Calculated properties

Pb$_{5}$HgSe$_{6}$ (space group No. 12), +1.5% biaxial strain in the (001) plane, other dimensions held | HSE06 | calculated energy band gap 0.76 eV